First-principles data

| Formula | Case | Theory | Remark | Result |
|---|---|---|---|---|
| Zr3GeO8(103) [I-42m] contacted by Pd5B2(201) [C2/c] | - | r2SCAN+rVV10 with HSE06 band edges | this method failed a lab check: a barrier's change between two metals on one substrate | ΦBn 1.75 eV; ΦBp 3.97 eV |
| Rh(001) on MgO(001) (rock salt structure) | - | r2SCAN+rVV10 | - | metal–substrate distance 2.46 angstrom |
| ZrSe2(0001) [P-3m1] contacted by NiSi(011) [Pnma] | - | r2SCAN+rVV10 with HSE06 band edges | this method failed a lab check: a barrier's change between two metals on one substrate | ΦBn 0.15 eV; ΦBp 0.70 eV |
| film of LaPt2 on β-Ga2O3(100) | - | r²SCAN | - | interfacial energy -1.66 J/m^2 |
| TaSi2 on Si(110), with segregated Te | - | r2SCAN with HSE06 band edges | this method failed its lab check | ΦBn 0.23 eV; ΦBp 0.89 eV |
| Si1−xGex (x = 0.59375)–Si1−xGex (x = 0.875) heterointerface, strained to Si0.40625Ge0.59375 (001) | - | HSE06 with spin–orbit coupling | - | Ec(Si0.125Ge0.875) - Ec(Si0.40625Ge0.59375) 0.165 eV; Ev(Si0.40625Ge0.59375) - Ev(Si0.125Ge0.875) -0.294 eV; calculated bandgap of Si0.40625Ge0.59375 0.948 eV; calculated bandgap of Si0.125Ge0.875 0.819 eV |
| film of V2AlC on AlSb(001) | - | r2SCAN with HSE06 band edges | this method failed its lab check | ΦBn 0.77 eV; ΦBp 0.80 eV |
| Pm-3m NiAl(110) on Pnma LaInO3(100) | - | r2SCAN+rVV10 with HSE06 band edges | this method failed a lab check: a barrier's change between two metals on one substrate | ΦBn 1.23 eV; ΦBp 3.12 eV |
| largely disordered BaRe on a HfO2 substrate, with 4.5 O/nm² at the interface | - | r²SCAN | a learned potential made the glass; this method failed its lab check | metal gate effective work function 3.423 eV |
| BaMg2Sb2(0001) [P-3m1] contacted by Cr2AlC(0001) [P63/mmc] | - | r2SCAN+rVV10 with HSE06 band edges | this method failed a lab check: a barrier's change between two metals on one substrate | ΦBn 0.15 eV; ΦBp 1.02 eV |
| Ba2ZrO4(001) [I4/mmm] on TiCoSb(100) [F-43m] | - | r2SCAN+rVV10 | - | work of separation W_sep 1.41 J/m^2; minimum interfacial distance 1.85 angstrom; interfacial dipole -2.06 eV |
| Ga0.9In0.1O1.5 gate dielectric on 4H-SiC | - | r2SCAN with hybrid band edges | a learned potential made the glass; this method failed a lab check: barrier for electrons | conduction band offset (CBO, barrier for electrons) -1.228 eV |
| Fm-3m Pd(111) on P63/mmc BN(0001) | - | r2SCAN+rVV10 with HSE06 band edges | this method failed a lab check: a barrier's change between two metals on one substrate | ΦBn 3.01 eV; ΦBp 2.51 eV |
| Sb_As or Sb_P at the In0.5Al0.5As/InP(001) interface | 1.43×10¹⁴ per cm² | r²SCAN | - | segregation energy E_seg from the InP interior -0.02 eV; segregation energy E_seg from the In0.5Al0.5As interior -0.06 eV; solute energy within In0.5Al0.5As referenced to that within InP 0.04 eV; change in band lineup (In0.5Al0.5As minus InP) -0.01 eV |
| LaCuOSe(100) [P4/nmm] covered by PbS(100) [Fm-3m] | - | r2SCAN+rVV10 with HSE06 band edges | - | Ev(PbS) - Ev(LaCuOSe) 0.42 eV |
| Pd(100) [Fm-3m] on Cu2ZnGeTe4(001) [I-4] | - | r2SCAN+rVV10 | this method failed a lab check: work of separation | work of separation W_sep 2.61 J/m^2 |
| 2D heterostructure HfNCl/MoxW1−xTe2 (x = 0.5) | - | r2SCAN+rVV10 | - | Eb 14.34 meV/Å^2; d_int 3.589 angstrom; interfacial dipole -0.122 eV |
| DyH2(111) [Fm-3m] on AlN(10-10) [P63mc] | - | r2SCAN+rVV10 | this method failed a lab check: work of separation | work of separation W_sep 1.67 J/m^2 |
| NaHF2(01-12) [R-3m] covered by RuGa2(111) [Fddd] | - | r2SCAN+rVV10 with HSE06 band edges | - | Ev(RuGa2) - Ev(NaHF2) 6.30 eV; Ec(RuGa2) - Ec(NaHF2) -2.52 eV |
| film of ScIn3 on CdZnTe2(110) | - | r2SCAN with HSE06 band edges | this method failed its lab check | ΦBn 0.57 eV; ΦBp 0.91 eV |
| In0.125Al0.1875Ga0.6875P–GaP heterointerface, strained to GaP (001) | - | HSE06 with spin–orbit coupling | - | Ec(GaP) - Ec(In0.125Al0.1875Ga0.6875P) 0.156 eV; Ev(In0.125Al0.1875Ga0.6875P) - Ev(GaP) -0.039 eV; calculated bandgap of In0.125Al0.1875Ga0.6875P 2.102 eV; calculated bandgap of GaP 2.218 eV |
| CdSnAs2(110) [I-42d] covered by InGaAs2(112) [P-4m2] [zincblende (110)], fit 3 | - | r2SCAN+rVV10 | not checked against measurements | Ev(InGaAs2) - Ev(CdSnAs2) 0.03 eV; Ec(InGaAs2) - Ec(CdSnAs2) 0.26 eV |
| film of TaIr on 6H-SiC(000-1) | - | r2SCAN with HSE06 band edges | this method failed its lab check | ΦBn 0.74 eV; ΦBp 2.17 eV |
| CdS(0001)A [P63mc] contacted by Cr2AlC(0001) [P63/mmc] | - | r2SCAN+rVV10 with HSE06 band edges | this method failed a lab check: a barrier's change between two metals on one substrate | ΦBn 0.43 eV; ΦBp 1.76 eV |
| film of ZrNi3 on 3C-SiC(001) | - | r²SCAN | - | interfacial energy 1.54 J/m^2 |
| NbGa3(101) [I4/mmm] on AgCoO2(0001) [P63/mmc] | - | r2SCAN+rVV10 | this method failed a lab check: work of separation | work of separation W_sep 3.07 J/m^2 |
| 2D heterostructure PtSe2/ZnPS3 | - | HSE06 with r2SCAN's spin-orbit shift | - | calculated bandgap of ZnPS3 3.430 eV; calculated bandgap of PtSe2 1.741 eV |
| crystalline Zr3TaC4 on amorphous HfO2 with 4.5 O/nm² between them | - | r²SCAN | a learned potential made the glass; this method failed its lab check | metal gate effective work function 3.593 eV |
| Pb substituting for Si at the interface between GaP and the Si(001) substrate | 1.69×10¹⁴ per cm² | r²SCAN | - | E_seg (from bulk Si) -0.07 eV; band offset shift (GaP − Si) 0.11 eV |
| WP2 on GaN(000-1) | - | r2SCAN with HSE06 band edges | this method failed its lab check | ΦBn 0.69 eV; ΦBp 2.47 eV |
| Nb(110) [Im-3m] on ZrGeO4(001) [I41/a] | - | r2SCAN+rVV10 | this method failed a lab check: work of separation | work of separation W_sep 2.92 J/m^2 |
| Bi(0001) on SiO2(0001) (quartz structure) | - | r2SCAN+rVV10 with HSE06 band edges | - | ΦBn 1.86 eV |